Calculated properties

IrO2 in No. 136, Zn impurity, rich limits set by the pure elements or spontaneous vacancies, ignoring other compounds by RPBE on r2SCAN geometries (remark: the same calculation in r2SCAN missed its lab check; this route is in doubt) => equilibrium Ea for Ir-vacancy-assisted diffusion from the ground-state site, Ir-rich 5.88 eV, activation energy for Ir-vacancy-mediated diffusion at equilibrium under O-rich conditions, referenced to the most stable site 4.05 eV